When La in place of Hf at the 180° domain wall on (100) in polar orthorhombic (Pca21) Hf0.5Zr0.5O2 (with the tetragonal pattern reversed and the polar layers in register, cations ordered in planes that alternate along c, charge -1, defect at (0, 0, 0) of the non-polar parent's cell, one defect per 51 Å² of wall) is calculated with PBEsol on r²SCAN+rVV10 geometries (remark: not checked against measurements; uncorrected for its images' field, which can attract the wall), the energy difference between the two domains (absolute value) is 0.002 eV.

We ran r²SCAN+rVV10//rev-vdW-DF2 on dissociation of adsorbed C2H4 into 2 adsorbed CH2 on Ni(111) (remark: the same calculation in rev-vdW-DF2 missed its lab check) and found that its activation energy from the adsorbed reactant is 0.95 eV and its saddle-point energy with respect to the gaseous reactant is -0.34 eV.